Calculated properties

At the HSE level, ordered Ga<sub>0.5</sub>Al<sub>1.5</sub>NAs [Cm] (-1.5% biaxial (010) strain at constant perpendicular cell length) shows a calculated smallest direct gap of 0.901 eV. According to LDA, CH<sub>4</sub> [I-43m] (1 GPa) has a calculated smallest direct gap of 7.783 eV. At the DSH level, SnLa<sub>2</sub>MgO<sub>6</sub> [R-3] shows a calculated smallest direct gap of 7.133 eV. At the HSE12 level, InAlWO6 [P-31c, trigonal] shows a calculated smallest direct gap of 4.771 eV.